We ran DD-PBE0 on HSE06 geometries on a gallium vacancy in wurtzite GaN (space group P6$_{3}$mc) (charge -1, spin 1, about Cs symmetry, nucleus: Ga with 4 N at 1.86 to 1.99 Å, 3.32 Å from the atom with the most spin, mean of 2 alike) and found that its C$_{Q}$(⁶⁹Ga) is -27.4 MHz and its net unpaired spin inside the atomic Voronoi polyhedron is -0.001 electrons.